HSE06 predicts that Bi2B9S9 [P-3m1] has a calculated least direct gap of 0.63 eV.